r2SCAN+rVV10//rev-vdW-DF2 gives the reaction Ru(tmm)(CO)2* → Ru(tmm)(CO)* + CO* on Ru(10-15) (tmm: trimethylenemethane) (remark: this method puts whole depositions too far uphill) a Δ_rE for separately adsorbed species of -0.38 eV.

RPBE//rev-vdW-DF2 gives Cu(dmap) adsorbed on Al-terminated θ-CuAl2(001) (dmap: 1-dimethylamino-2-propoxide) (remark: the same calculation in rev-vdW-DF2 missed its lab check) a formation energy (reference states: Cu(s), CH4(g), H2O(g), NH3(g), H2(g)) of 4.87 eV.

LDA gives rutile TiO2 with 1 Al for Ti and 1 interstitial H in 8 formula units (lowest arrangement found, (110) film clamped to the lattice of RuO2, space group P1, the ideal rutile cell's axes a ≤ b) (remark: the same calculation in PBEsol on the r2SCAN+rVV10 structure missed its lab check) an electronic dielectric constant along a of 6.63, an electronic dielectric constant ε_∞ along b of 6.75 and an ε^∞_cc of 7.32.

r2SCAN-D4/SMD//B3LYP-D4 with no outer waters gives the aqueous conversion of [Sr(H3SiO4)(H2O)6]⁺ (distorted dodecahedral, singlet, ligand bound by 1 O and 1 OH, protonated at O ×2 and coordinated O) to [Sr(H3SiO4)(H2O)6]⁺ (pentagonal bipyramidal, singlet, ligand bound by 1 O, protonated at O ×3) (ligand, in any protonation state: silicate) (remark: not checked against measurements) a ΔG⦵ at 25 °C of 7.1 kJ/mol.